DFT results

The (11-20) face of LaYSeS in R3m (t$_{film}$ = 4.0 Å) was studied in r2SCAN+SOC (remark: doubtful: it includes the strain energy of another functional's geometry), where its surface energy σ equals 1.03 J m⁻².
Within r²SCAN, In at the Sn position in SnWO$_{5}$ in C2 (1 of 4 replaced) is found to have a net μ$_{spin}$ per cell of 0.999 μB and a maximum local spin moment of 0.727 μB.
Within mBEEF, Hf$_{4}$Co$_{2}$SnSb in P-1 is found to have a D(E) averaged from about 0.4 eV below to about 0.4 eV above E$_{F}$ of 0.716 states/eV per atom.
The (11-20) surface of In2Al3P5 in R3m (6.0 Å film) was studied in GGA-PBEsol, where its electron affinity equals 5.00 eV.
A-site-ordered perovskite CaCu$_{3}$Mn$_{4}$O$_{12}$ was studied in HSE (remark: doubtful), where its computed largest gap near E$_{F}$ equals 1.213 eV, its computed highest occupied to lowest unoccupied eigenvalue gap equals 1.213 eV and its maximum local spin moment equals 2.922 μB.
The (101) face of BaZnSe$_{2}$ in P4$_{2}$/m (t$_{film}$ = 8.5 Å) was studied in r2SCAN+SOC (remark: doubtful: it includes the strain energy of another functional's geometry), where its surface energy σ equals 0.32 J m⁻².
A neutral Se vacancy (site 1 of 3) in ordered HfS$_{1.25}$Se$_{0.75}$ in P3m1 (36-atom supercell, elemental reference states) was studied in r2SCAN+D3(BJ)-ATM, where its energy of formation equals 3.87 eV.
Within HSE, the (001) face of La$_{2}$AsSe in I4$_{1}$/amd (t$_{film}$ = 9.1 Å) (remark: doubtful: it includes the strain energy of another functional's geometry) is found to have a surface energy σ of 0.58 J m⁻².
Within GGA-PBEsol, Ta$_{3}$TiC$_{3}$Si in Cm is found to have a lattice constant a of 9.959 Å, a unit-cell parameter b of 3.047 Å and a unit-cell parameter c of 6.954 Å.
Within GGA-PBEsol, MgCdZnSe$_{3}$ in Imm2 is found to have a computed smallest valence-to-conduction band gap at the same k-point of 1.236 eV.
Within GGA-PBEsol, Ba$_{2}$SrIn in I-4 is found to have a lattice constant a of 14.07 Å, a unit-cell parameter c of 7.352 Å, a volumetric mass density of 4.356 g/cm^3, an average nearest-neighbor distance of 3.515 Å and a shortest interatomic distance of 3.496 Å.
Within r²SCAN, the (11-20) face of AlB$_{3}$As$_{4}$ in R3m (t$_{film}$ = 3.5 Å) is found to have an average nearest-neighbor distance of 2.023 Å, a height difference between the highest and lowest nuclei in the film of 2.841 Å and a shortest interatomic distance of 1.959 Å.
The (100) face of Zr$_{2}$PtSi$_{2}$Ge in Pmn2$_{1}$ (t$_{film}$ = 6.0 Å) was studied in HSEsol (remark: doubtful: it includes the strain energy of another functional's geometry), where its surface energy σ equals 1.83 J m⁻².
Within r²SCAN, the (101) face of Sc$_{3}$Pt$_{2}$In in P4/mmm (t$_{film}$ = 6.3 Å) (remark: doubtful) is found to have a D(E) averaged from about 0.2 eV below to about 0.2 eV above E$_{F}$ of 0.903 states/eV per atom.
Within HSE, neutral Pt on the Sn site in NbPt$_{6}$Sn in P4/mmm (32-atom supercell, elemental reference states) (remark: doubtful: it includes the strain energy of another functional's geometry) is found to have an energy of formation of 0.80 eV.
ZrTe$_{3}$ in P2$_{1}$/m was studied in HISS, where its D(E) averaged from about 0.2 eV below to about 0.2 eV above E$_{F}$ equals 0.163 states/eV per atom.
Zr3CAs in Cmcm was studied in r²SCAN, where its mean atomic volume equals 17.3 A^3/atom.
Within r²SCAN, BaLiCdGa$_{2}$ in C2 is found to have a lattice constant a of 6.537 Å, a unit-cell parameter b of 11.50 Å, a unit-cell parameter c of 4.548 Å, a volumetric mass density of 5.354 g/cm^3, an average nearest-neighbor distance of 2.895 Å and an average distance between Li and its 5 nearest neighbours of 2.773 Å.
Neutral Sc on the Zr site (next to 12 Zn and 4 Zr) in ScZr$_{3}$Zn$_{8}$ in P3m1 (36-atom supercell) was studied in r²SCAN, where its average nearest-neighbor outward relaxation at the defect site equals 0.006 Å and its max. displacement of host atoms equals 0.027 Å.
A (110)-oriented film of Cs$_{2}$TlMnCl$_{6}$ (≈8-Å-thick layer with the outermost Cl substituted by F, indices in the ordered crystal's lattice basis) was studied in GGA-PBEsol, where its magnetic moment per atom equals 0.40 μB per atom.
The (010) face of SrMn$_{2}$F$_{6}$ in C2/m (t$_{film}$ = 8.1 Å) was studied in GGA-PBEsol (remark: not the ground state), where its maximum local spin moment equals 4.304 μB.
The neutral C self-interstitial in Zr$_{8}$C$_{3}$N$_{2}$ in C2/m (26-atom supercell) was studied in GGA-PBEsol, where its D(E) averaged from about 0.4 eV below to about 0.4 eV above E$_{F}$ equals 0.341 states/eV per atom.
Experiment gives bulk TeO2 (α, P41212) an optical gap of 3.75 eV. The (010) face of TeO$_{2}$ in Fdd2 (t$_{film}$ = 10.6 Å) was studied in r2SCAN+rVV10, where its computed band gap equals 3.48 eV.
Within GGA-PBEsol, the (100) face of orthorhombic perovskite CdSnO$_{3}$ (t$_{film}$ = 5.6 Å) is found to have a VBM depth below vacuum of 6.27 eV.